Computed values

Task: estimate the HSE06 result for Ba2InGaO5 (Cm).
Answer: average distance between In and its 5 nearest neighbours 2.119 angstrom and average distance between Ga and its 5 nearest neighbours 1.985 angstrom